Simulation summary

Compound	Space group	Functional	Result	measured
Mg<sub>3</sub>WO<sub>6</sub>	R-3	HSE06	calculated smallest valence-to-conduction band separation at the same k-point 4.91 eV; calculated band gap with SOC 4.74 eV	-
NaScTe<sub>2</sub>	R-3m	HSE06	calculated smallest valence-to-conduction band separation at the same k-point 2.15 eV	-
In<sub>4</sub>Sn<sub>3</sub>O<sub>12</sub>	P-1	HSE06	calculated smallest valence-to-conduction band separation at the same k-point 2.80 eV	In4Sn3O12 (R-3): optical gap = 3.5 eV (rough estimate from transmission spectrum, degenerate n-type sputtered film, optical transmission)
AsS<sub>3</sub>	I2<sub>1</sub>3	HSE06	calculated smallest valence-to-conduction band separation at the same k-point 3.15 eV	-
In<sub>2</sub>SiF<sub>6</sub>	Fm-3m	HSE06	calculated smallest valence-to-conduction band separation at the same k-point 4.58 eV; calculated band gap with SOC 4.56 eV	-
Sr2La2NiO7	C2	HSEsol	calculated smallest valence-to-conduction band separation at the same k-point 3.43 eV; calculated band gap with SOC 3.36 eV; theoretical density 6.55 g/cc; E<sub>hull</sub> (compound itself excluded from the hull) 35 meV atom⁻¹	-
Ca2ZrO3	P63/mmc	r2SCANh	calculated smallest valence-to-conduction band separation at the same k-point 1.46 eV; calculated band gap with SOC 1.20 eV; theoretical density 4.73 g/cc; E<sub>hull</sub> (compound itself excluded from the hull) 88 meV atom⁻¹	-
RbLaO2	R-3m	HSE06	calculated smallest valence-to-conduction band separation at the same k-point 4.86 eV; calculated band gap with SOC 4.76 eV	-